Calculated properties

crystal	space group	case	functional	remark	result
Ge2Sn3S4Se6	P3m1, #156	-	PBEsol0	-	theoretical VBM–CBM gap 1.18 eV
SrYAlGa3	R3m	-	HSE06	-	isotropic aggregate VP 4.688 km/s; shear sound speed (polycrystalline) 2.802 km/s; elastic Debye temperature θD 333.5 K
Nb-Cu compound NbCu3	Pm-3m, #221	-	rVV10	-	theoretical VBM–CBM gap 0.00 eV
Cu2Lu2STe3	C2	on the lattice of Cu2In2STe3	HSE06	-	theoretical VBM–CBM gap 1.87 eV
Cu-In-Sn compound CuInSn	P4/nmm, #129	-	r2SCAN+D3(BJ)-ATM	-	theoretical VBM–CBM gap 0.00 eV
Sr-Zn-Ag compound SrZn2Ag3	P6/mmm, #191	in the SrMg2Ag3 lattice	optB88-vdW	-	N(E) within ~0.2 eV of EF 0.332 states/eV per atom
Cs4TlBr5	I4	+1% biaxial strain in the (001) plane, other dimensions held	DD-r2SCANH+SOC	-	theoretical minimum direct band gap 6.103 eV
tin silver antimonide (SnAgSb)	P4/nmm, #129	-	HSE06	-	theoretical VBM–CBM gap 0.00 eV
Ba4TeSe3	R-3m, #166	-	PBEsol	without LO-TO splitting	ω_max(Γ) 156 cm-1
Pt4S7Te	R3m	-	LDA	-	theoretical VBM–CBM gap 0.68 eV
VAlO2	R-3m	-	PBEsol	-	lowest optical phonon frequency at Γ (imaginary shown as negative) 166.3 cm-1
hafnium titanium telluride (HfTiTe4)	P2/m, #10	external pressure of 3 GPa	HSE06+D3(BJ)	-	lowest optical phonon frequency at Γ (imaginary shown as negative) 85.86 cm-1